Calculated properties

Ge, Al–Ga defect pair (Al(Ge)–Ga(Ge)), net spin 1 μB at charge -1 and 0 μB at charge -2
functional: HSE
remark: the pair isn't bound at some charges; from an extrapolated curve; such values missed their lab check
lattice relaxation energy in charge state -1, starting from the relaxed structure of charge state -2: 0.12 eV
mean number of phonons emitted (Huang–Rhys factor) on relaxing in charge state -1 from the charge -2 geometry: 7.9

adsorbate-free Cu (111) facet, N atom (bonded to C and W, and to Cu of the surface) of intact adsorbed W(NtBu)2(NMe2)2, coverage 0.67 per nm²
functional: r²SCAN ΔSCF on r²SCAN+rVV10 geometries
remark: not checked against measurements
core-level N 1s binding-energy shift (relative to N bonded to C and W in gaseous W(NtBu)2(NMe2)2, after adding the adsorbate-free surface's work function): 0.36 eV
initial-state part of the N 1s shift (relative to N bonded to C and W in gaseous W(NtBu)2(NMe2)2, after adding the adsorbate-free surface's work function): 2.39 eV
final-state (screening) part of the N 1s shift (relative to N bonded to C and W in gaseous W(NtBu)2(NMe2)2, after adding the adsorbate-free surface's work function): -2.03 eV

the reaction Rh(chd)* → Rh* + chd* on Rh(100), chd: 1,3-cyclohexadiene
functional: r²SCAN+rVV10//rev-vdW-DF2
remark: the same calculation in rev-vdW-DF2 missed its lab check; the barrier may be far too high, as the path may not begin at the reactant's lowest pose; DFT didn't follow the whole path
Ea from the adsorbed reactant: 1.77 eV

clean AlN(10-10) surface, ordered monolayer of the carboxylic acid C7H6O2 (R-COOH → RCOO* + H*, R = phenyl, H* on a surface anion), 4.32 molecules per nm², 2 per cell
functional: BEEF-vdW on rev-vdW-DF2 geometries
remark: not checked against measurements
reaction energy per molecule relative to the uncoated surface and gas-phase molecules (negative = favorable): -4.10 eV

an O vacancy near the interface of orthorhombic HfO2(100) on amorphous SiO2, 0.4 Å into the orthorhombic HfO2 from interface 2, at a site bonded to 2 Hf
functional: HSE
remark: one site in one model; this method missed its lab check; includes rebonding
ΔQ = (Σ mi ΔR_i²)^½ between charge states +2 and 0: 17.3 amu^½ Å

adsorbate-free W (110) facet, W atom (in F4W; bonded to 4 F, and to W of the surface) of the adsorbed product of the step WF5* → WF4* + F* (earlier: WF6 dissociates at its bond to F), coverage 0.88 per nm²
functional: r²SCAN on r²SCAN+rVV10 geometries
remark: the product may have lower forms
ground-state QTAIM charge of W: 1.64 e
final-state Bader charge of W, including the core-hole charge: 1.27 e
extra electrons in the adsorbate's Bader volumes with the core hole relative to the ground state (overestimate of charge transfer): 1.27

a-Ga-Zn-O (cation ratio Ga:Zn = 2:1), O atom (bonded to 2 Ga and 2 Zn; to 2 Ga and 1 Zn without the defect; 2.64 Å from the defect) at interstitial H (charge -1; as H on metal; nearest metals Ga at 1.6 Å, Ga at 2.5 Å, Zn at 2.6 Å, Ga at 2.9 Å and Ga at 3.1 Å)
functional: HSE06 on r²SCAN geometries
remark: such values missed their lab check; a learned potential made the glass; usually not the lowest form at this charge
C_Q(¹⁷O): 3.73 MHz

bixbyite In2O3 in No. 206, Ga–N defect pair (Ga(In)–N(O)), charge +3, spin 1, on the In site with 6 O at a mean 2.19 Å, about C1 symmetry, nucleus: Ga with 4 O at 1.89 to 1.97 Å and 1 N at 2.06 Å, part of the defect, 2.06 Å from the atom with the most spin
functional: r²SCAN on HSE06 geometries
remark: the ground state is unsure; the isotropic part lacks core polarization; in a test radical the isotropic part was over 25% off the all-electron value
⁶⁹Ga isotropic hyperfine coupling: 61.5 MHz
⁶⁹Ga anisotropic hyperfine parameter b (A∥ = a + 2b): 12.7 MHz

quartz-type GeO2, N–N defect pair (N(O)–N(O)), charge -1, spin 1/2, about C1 symmetry, nucleus: Ge with 1 N at 1.75 Å and 3 O at 1.77 to 1.79 Å, 4.39 Å from the atom with the most spin
functional: HSE
remark: this charge is never the stable one; the isotropic part lacks core polarization
⁷³Ge hyperfine principal value A1 (ordered by increasing magnitude): -10.8 MHz
⁷³Ge principal hyperfine coupling constant of intermediate magnitude: -10.8 MHz
largest-magnitude principal value of the ⁷³Ge hyperfine tensor: -13.2 MHz

substitutional Ag on the Pd site in amorphous Pd80Si20, mean over sites
functional: RPBE on r²SCAN geometries
remark: the same calculation in r2SCAN missed its lab check; a learned potential made the glass; some hops differ from the host atom's; only 2 sites gave a value; sites were chosen for an easy hop of the host's atom
vacancy-mechanism activation energy referenced to Pd self-diffusion, ΔEm − Eb with Eb positive for attraction: -0.21 eV

gaseous GeH(NH2)2, name: diamidohydridogermanium
functional: binary-encounter-Bethe (BEB) theory on G0W0 levels//ωB97X-D3(BJ)
remark: not checked against measurements
electron impact energy at maximum σ_ion: 68 eV

bilayer of GaSe-type Ga2SSe (S-Ga-Ga-Se from the bottom) on HfS2 midway between AbC AbbA and AbC BccB stacking, sites lettered from the bottom, anions in capitals, strained to a common lattice
functional: optB86b-vdW
remark: not checked against measurements; sensitive to the choice of valence shells
energy relative to AbC AbbA stacking: 21.28 meV per unit cell
interlayer spacing d (between the facing atomic planes): 3.158 Å